Computed values

r²SCAN ΔSCF on r²SCAN+rVV10 geometries predicts that a surface O atom (bonded to 3 Hf, and to Sn of the adsorbate; 0.4 Å below the adsorbate-free surface's top heavy atom) beside intact adsorbed Sn(NMe2)4 on bare monoclinic HfO2(-111) (coverage 0.76 per nm²) (remark: its lab check passed, but had no case like this) has a core-level O 1s binding energy (from the vacuum level of the adsorbate-free surface, calibrated to one measured line) of 535.22 eV, a core-level O 1s binding-energy shift (relative to the substrate's own line) of -0.26 eV, an initial-state part of the O 1s shift (relative to the substrate's own line) of -0.10 eV and a final-state (screening) part of the O 1s shift (relative to the substrate's own line) of -0.16 eV.